DFT results

[r²SCAN] am-Ga₂O₃, Ga atom (neighbours O at 1.93, 1.96, 1.96, 2.01 and 2.23 Å; H at 1.64 Å; nearest metal Ga at 2.90 Å; 1.64 Å from the defect) at interstitial H (charge -1; as H on metal; nearest metals Ga at 1.6 Å, Ga at 2.0 Å, Ga at 2.7 Å, Ga at 2.9 Å and Ga at 2.9 Å) (remark: such values missed their lab check; a learned potential made the glass; usually not the lowest form at this charge): ⁷¹Ga quadrupole coupling constant (C_Q) = 23.4 MHz, electric field gradient asymmetry parameter = 0.83
[r²SCAN] amorphous In-Ga-Zn oxide (In:Ga:Zn = 2:1:3), Ga atom (bonded to 4 O; 3.63 Å from the defect) at an O vacancy (charge 0; the missing O was bonded to 2 In and 1 Zn; nearest metals In at 1.7 Å, In at 2.2 Å, Zn at 2.4 Å, In at 3.0 Å and In at 3.1 Å) (remark: such values missed their lab check; a learned potential made the glass; the sign means little, as η is near 1): ⁷¹Ga quadrupole coupling constant (C_Q) = -15.3 MHz, electric field gradient asymmetry parameter = 0.90
[LAK on r²SCAN geometries] a-InGaO (In:Ga = 1:2), Ga atom (bonded to 4 O at 1.79 to 1.92 Å), defect-free, quenched sample 5 (remark: such values missed their lab check; a learned potential made the glass): ⁷¹Ga quadrupole coupling constant (C_Q) = 21.3 MHz
[HSE06 on r²SCAN geometries] non-crystalline In–Ga–Zn oxide with [In]:[Ga]:[Zn] = 3:2:1, Ga atom (bonded to 4 O; 2.84 Å from the defect) at an O vacancy holding one H (charge -1; as H on metal; the missing O was bonded to 1 In, 1 Ga and 1 Zn; nearest metals In at 1.9 Å, Ga at 2.0 Å, Zn at 2.4 Å, In at 2.5 Å and Ga at 3.0 Å) (remark: such values missed their lab check; a learned potential made the glass; it may ionize in a larger cell; metals trap two of the electrons, and in HSE06 such forms are almost never as stable as charge +1; includes a lasting rearrangement of the glass; the sign means little, as η is near 1): ⁷¹Ga quadrupole coupling constant (C_Q) = -16.4 MHz
[LAK on r²SCAN geometries] a-GaZnO (Ga:Zn = 5:1), Ga atom (bonded to 4 O at 1.80 to 1.91 Å), defect-free, quenched sample 6 (remark: such values missed their lab check; a learned potential made the glass): ⁷¹Ga quadrupole coupling constant (C_Q) = -9.6 MHz
[HSE06 on r²SCAN geometries] non-crystalline In–Ga–Zn oxide with [In]:[Ga]:[Zn] = 1:2:1, Ga atom (bonded to 4 O; 3.55 Å from the defect) at an O vacancy (charge 0; the missing O was bonded to 1 In, 1 Ga and 1 Zn; nearest metals Ga at 1.7 Å, Zn at 1.7 Å, In at 2.9 Å, Ga at 3.1 Å and Ga at 3.2 Å) (remark: such values missed their lab check; a learned potential made the glass; includes a lasting rearrangement of the glass): ⁷¹Ga quadrupole coupling constant (C_Q) = 10.2 MHz
[r²SCAN] a-InGaO (In:Ga = 1:5), Ga atom (bonded to 5 O; 3.71 Å from the defect) at an O vacancy (charge +2; the missing O was bonded to 1 In and 2 Ga; nearest metals Ga at 2.5 Å, In at 2.7 Å, In at 3.4 Å, Ga at 3.6 Å and Ga at 3.7 Å) (remark: such values missed their lab check; a learned potential made the glass; includes a lasting rearrangement of the glass; the sign means little, as η is near 1): ⁷¹Ga quadrupole coupling constant (C_Q) = 15.2 MHz, electric field gradient asymmetry parameter = 0.96
[LAK on r²SCAN geometries] a-GaZnO (Ga:Zn = 1:5), Ga atom (bonded to 4 O at 1.80 to 1.90 Å), defect-free, quenched sample 6 (remark: such values missed their lab check; a learned potential made the glass): ⁷¹Ga quadrupole coupling constant (C_Q) = 18.4 MHz
[LAK on r²SCAN geometries] a-InGaO (In:Ga = 1:1), Ga atom (bonded to 5 O; to 4 O without the defect; 3.74 Å from the defect) at interstitial H (charge -1; as a hydroxyl; nearest metals In at 2.5 Å, In at 2.5 Å, In at 2.6 Å, In at 2.8 Å and Ga at 3.0 Å) (remark: such values missed their lab check; a learned potential made the glass; metals trap two of the electrons, and in HSE06 such forms are almost never as stable as charge +1; includes a lasting rearrangement of the glass): ⁷¹Ga quadrupole coupling constant (C_Q) = 16.3 MHz
[LAK on r²SCAN geometries] non-crystalline In–Ga–Zn oxide with [In]:[Ga]:[Zn] = 1:4:1, Ga atom (bonded to 4 O; 3.21 Å from the defect) at interstitial H (charge -1; as H on metal; nearest metals Ga at 1.6 Å, Zn at 2.7 Å, Ga at 3.1 Å, Ga at 3.2 Å and Zn at 3.3 Å) (remark: such values missed their lab check; a learned potential made the glass; usually not the lowest form at this charge): ⁷¹Ga quadrupole coupling constant (C_Q) = -8.9 MHz
[r²SCAN with semicore states] non-crystalline In–Ga–Zn oxide with [In]:[Ga]:[Zn] = 2:3:1, Ga atom (bonded to 5 O at 1.89 to 2.13 Å), defect-free, quenched sample 4 (remark: such values missed their lab check; a learned potential made the glass): ⁷¹Ga quadrupole coupling constant (C_Q) = -11.8 MHz
[HSE06 on r²SCAN geometries] non-crystalline In–Ga–Zn oxide with [In]:[Ga]:[Zn] = 2:1:2, Ga atom (with a share of the trapped electrons; neighbours O at 1.85, 1.85 and 1.91 Å; nearest metal Zn at 2.72 Å; 1.6 Å from the defect) at an O vacancy (charge 0; the missing O was bonded to 1 In, 1 Ga and 1 Zn; nearest metals Ga at 1.6 Å, In at 1.6 Å, Zn at 2.0 Å, In at 3.3 Å and Zn at 3.4 Å) (remark: such values missed their lab check; a learned potential made the glass): ⁷¹Ga quadrupole coupling constant (C_Q) = 10.8 MHz, electric field gradient asymmetry parameter = 0.60
[HSE06 on r²SCAN geometries] a-InGaO (In:Ga = 2:1), Ga atom (bonded to 6 O; 3.94 Å from the defect) at an O vacancy (charge 0; the missing O was bonded to 2 In and 2 Ga; nearest metals In at 1.7 Å, Ga at 1.7 Å, In at 2.1 Å, Ga at 2.9 Å and Ga at 3.6 Å) (remark: such values missed their lab check; a learned potential made the glass; includes a lasting rearrangement of the glass): ⁷¹Ga quadrupole coupling constant (C_Q) = 22.0 MHz
[HSE06 on r²SCAN geometries] a-GaZnO (Ga:Zn = 1:1), Ga atom (bonded to 4 O; to 5 O without the defect; 1.91 Å from the defect) at an O vacancy (charge 0; the missing O was bonded to 1 Ga and 3 Zn; nearest metals Zn at 1.5 Å, Zn at 1.6 Å, Zn at 1.9 Å, Ga at 1.9 Å and Zn at 3.7 Å) (remark: such values missed their lab check; a learned potential made the glass): ⁷¹Ga quadrupole coupling constant (C_Q) = 15.9 MHz
[r²SCAN] non-crystalline In–Ga–Zn oxide with [In]:[Ga]:[Zn] = 3:1:1, Ga atom (with a share of the trapped electrons; neighbours O at 1.87, 1.91 and 1.95 Å; nearest metal In at 2.63 Å; 1.64 Å from the defect) at an O vacancy with one H 4.0 Å away (charge -1; as H on metal; the missing O was bonded to 2 In and 2 Zn; the metals nearest to the vacant site are Ga at 1.6 Å, In at 1.6 Å, Zn at 2.1 Å, Ga at 3.2 Å and Zn at 3.4 Å) (remark: such values missed their lab check; a learned potential made the glass; it may ionize in a larger cell; metals trap two of the electrons, and in HSE06 such forms are almost never as stable as charge +1): ⁷¹Ga quadrupole coupling constant (C_Q) = -18.5 MHz, electric field gradient asymmetry parameter = 0.61
[r²SCAN with semicore states] non-crystalline In–Ga–Zn oxide with [In]:[Ga]:[Zn] = 1:3:6, Ga atom (bonded to 4 O at 1.83 to 1.87 Å) (the lower in coupling of 2 such), defect-free, quenched sample 7 (remark: such values missed their lab check; a learned potential made the glass): ⁷¹Ga quadrupole coupling constant (C_Q) = -8.1 MHz
[r²SCAN] a-GaZnO (Ga:Zn = 2:1), Ga atom (bonded to 4 O; 2.88 Å from the defect) at interstitial H (charge -1; as H on metal; nearest metals Zn at 1.6 Å, Ga at 1.9 Å, Ga at 2.9 Å, Ga at 2.9 Å and Ga at 3.0 Å) (remark: such values missed their lab check; a learned potential made the glass; usually not the lowest form at this charge; the sign means little, as η is near 1): ⁷¹Ga quadrupole coupling constant (C_Q) = -15.1 MHz, electric field gradient asymmetry parameter = 0.91
[r²SCAN] a-InGaO (In:Ga = 3:1), Ga atom (bonded to 4 O; 3.52 Å from the defect) at interstitial H (charge +1; as a hydroxyl; nearest metals In at 2.5 Å, In at 2.7 Å, In at 2.9 Å, In at 3.0 Å and In at 3.1 Å) (remark: such values missed their lab check; a learned potential made the glass): ⁷¹Ga quadrupole coupling constant (C_Q) = -24.1 MHz, electric field gradient asymmetry parameter = 0.23
[HSE06 on r²SCAN geometries] low-density a-InGaZnO₄ (ρ = 5.53 g/cm³), Ga atom (with a share of the trapped electrons; neighbours O at 1.87, 1.91 and 1.92 Å; nearest metal Zn at 2.49 Å; 1.89 Å from the defect) at an O vacancy holding one H (charge -1; as H on metal; the missing O was bonded to 1 Ga and 2 Zn; nearest metals Zn at 1.2 Å, Zn at 1.8 Å, Ga at 1.9 Å, Zn at 3.3 Å and Ga at 3.8 Å) (remark: such values missed their lab check; a learned potential made the glass; it may ionize in a larger cell; metals trap two of the electrons, and in HSE06 such forms are almost never as stable as charge +1): ⁷¹Ga quadrupole coupling constant (C_Q) = -21.3 MHz, electric field gradient asymmetry parameter = 0.21